Calculated properties

Calculations on a bilayer of BiTeBr (Te-Bi-Br from the bottom) on BiTeBr (Br-Bi-Te from the bottom) in AcB CaB stacking (sites lettered from the bottom, anions in capitals) with rev-vdW-DF2 (remark: not checked against measurements) yield an out-of-plane potential difference (top minus bottom, in vacuum) of -45.1 mV, a frequency of the shearing vibration between rigid layers of 13.9 1/cm, an interlayer breathing frequency ωLB in the rigid-layer model of 23.2 1/cm and a ΔV (electrostatic potential averaged over atomic sites, top layer − bottom layer) of -45.4 mV.
Calculations on monolayer SnSSe on monolayer HfSe₂, Se-Sn-S from the bottom, in AbC BcA stacking (atomic planes listed from the bottom, A/B/C for anions, layers strained to share one in-plane unit cell) with rev-vdW-DF2 (remark: not checked against measurements) yield an out-of-plane potential difference (top minus bottom, in vacuum) of -433.9 mV, a frequency of the shearing vibration between rigid layers of 11.8 1/cm and an interlayer breathing frequency ωLB in the rigid-layer model of 28.3 1/cm.
With optB86b-vdW, we obtain for a bilayer of GaSe-type GaInSe2 (Se-Ga-In-Se from the bottom) in AbbA AccA stacking (stacking sequence read from the bottom up, capital letters denote anions) (remark: not checked against measurements) an out-of-plane potential difference (top minus bottom, in vacuum) of -356.8 mV.
With optB86b-vdW, we obtain for a parallel bilayer of GaSe-type AlSe on ZrS2 midway between AbC AbbA and AbC BccB stacking (atomic planes listed from the bottom, A/B/C for anions, layers strained to share one in-plane unit cell) (remark: not checked against measurements) an out-of-plane potential difference (top minus bottom, in vacuum) of 113.7 mV.